Computed values

HSE06 run on one Cl atom replacing one O atom in a-InGaZnO₄ cooled at a rate of 270 K ps⁻¹, on the oxygen site formerly bound to gallium at 1.87 Å, zinc at 2.03 and 2.05 Å and indium at 2.26 Å, Fermi energy at the conduction band edge, with respect to ½Cl₂ and ½O₂ (remark: a learned potential made the glass; not checked against measurements; one site in one model; in a larger cell the conduction band may take its electrons; includes a lasting rearrangement of the glass) finished: defect formation energy, q = -1 = 2.32 eV
r2SCAN-D4/SMD//B3LYP-D4 run on cleavage of the Si–N bond of the silicon nitride cluster model Si(NHSiH₃)₂F-NHSiH₃ by HF in aqueous solution, associative pathway, 3 additional explicit waters, etchant concentration 1 mol/L (remark: this method missed its lab check) finished: ΔG(separated reactants → reactant complex) at 25 °C = 25.1 kJ mol⁻¹, ΔG(separated reactants → TS1) for Si-F formation with 2 H transfers at 25 °C = 41.3 kJ mol⁻¹, Gibbs free energy of the first intermediate (adduct) relative to the separated reactants at 25 °C = 19.6 kJ mol⁻¹, ΔG of the second intermediate vs. separated reactants (adduct, 25 °C) = -9.5 kJ mol⁻¹, ΔG(separated reactants → Si-N cleavage TS3) at 25 °C = 1.4 kJ mol⁻¹, G(product complex) − G(separated reactants) at 25 °C = -30.3 kJ mol⁻¹